DFT results

Formula; Space group; Case; Method; Remark; Result
Au2Pb2Pd; R-3m; -; r2SCAN meta-GGA; -; heat of formation -0.13 eV per atom
Ti2AlC MAX phase; P63/mmc; -; r2SCAN meta-GGA; -; "ratio of the second-largest to the largest principal plasma energy 1; integrated solar absorptance A_sol of an optically flat surface 49 %; visible light transmittance of a film 200 nm thick 0.00 %; −ε_1/ε_2 at 555 nm 0.00; 555 nm reflectivity 44 %; variation of reflectance R with polarisation at 555 nm 5 points"
Cr2Se3(11-20) surface; P-31c; -; r2SCAN meta-GGA; -; surface formation energy 0.78 J/m2
AlIn2Zr3; P4/mmm; -; r2SCAN meta-GGA; -; heat of formation -0.45 eV per atom
CO5Pr2(1 3 1) surface; Fmm2; -; r2SCAN meta-GGA; -; surface formation energy 0.76 J/m2
Os4PaSc3; Im-3m; -; r2SCAN meta-GGA; -; "modulus of rigidity 84 GPa; modulus of elasticity 219 GPa"
Sn2Te3; Pnma; -; HSEsol; -; net magnetic moment μ 0.00 μB per atom
Gd2MgO6Pt; P21/c; -; HSE06 hybrid DFT; -; theoretical energy band gap 3.91 eV
Li2SrMg2; R-3m; (01-12) surface; r2SCAN meta-GGA; perhaps lowered by a distortion; surface formation energy 0.54 J/m2
In3Y2; Fdd2; -; r2SCAN meta-GGA; -; volume per atom 26.2 A^3/atom
AuY; Cmcm; -; r2SCAN meta-GGA; -; "r2SCAN plasma frequency 3.82 eV; 300 K resistivity of 8-nm-wide square nanowires calculated with the r²SCAN functional 34.1 μΩ·cm; electrical resistivity due to phonon scattering at 77 K, calculated with Ziman's formula and the r2SCAN functional 5.88 μΩ·cm; Drude mean free time of electrons at 300 K from the r2SCAN functional 11.3 fs; r2SCAN phonon-limited TCR at 300 K 0.347 % per K; maximum-to-minimum directional resistivity ratio from the r²SCAN functional 1.58"
FeO8Si2Sr3; Pmc21; -; HSE06, on the structure from r2SCAN+U; -; optical permittivity ε_opt 2.97